Simulation summary

RbNa2Sc3S6 [Cm, #8] (at the lattice parameters of RbNa2Sc3Se6) was studied in hybrid DFT (HSE06) (remark: doubtful: a control may not isolate what it is meant to, or may not be quite as described; without LO-TO splitting), where its maximum zone-center phonon frequency (no LO-TO splitting) equals 318 1/cm.